Calculated properties

| Formula | Method | Remark | Adsorption energy at the most stable site, relative to the isolated atom (positive = bound) [eV] | Transition-state energy relative to the isolated atom, for passage through the sheet [eV] | Most favourable site energy per Cr atom relative to bulk Cr [eV] | ΔETS for passing through the sheet (ref. bulk Cr) [eV] |
|---|---|---|---|---|---|---|
| one Cr atom on a defect-free, freestanding hexagonal SiO2 bilayer | r2SCAN+rVV10 | this method missed its lab check | 0.17 | 0.46 | 3.58 | 4.21 |